crystal	symmetry	functional	result
MgHgCd2Se4	No. 121	r²SCAN+rVV10	mean phonon frequency (Mg) 249 cm-1; mean phonon frequency (Hg) 58 cm-1; mean phonon frequency (Cd) 99 cm-1; mean phonon frequency (Se) 145 cm-1
chalcopyrite MgSiN2	-	r2SCAN meta-GGA	mean phonon frequency (Mg) 333 cm-1; mean phonon frequency (Si) 530 cm-1; mean phonon frequency (N) 628 cm-1
RbCuO2	Cmcm	r2SCAN meta-GGA	mean phonon frequency (Rb) 85 cm-1; mean phonon frequency (Cu) 282 cm-1; mean phonon frequency (O) 425 cm-1
CoTi4(PO4)6	No. 148	r²SCAN+U	mean phonon frequency (Co) 165 cm-1; mean phonon frequency (Ti) 335 cm-1; mean phonon frequency (P) 644 cm-1; mean phonon frequency (O) 510 cm-1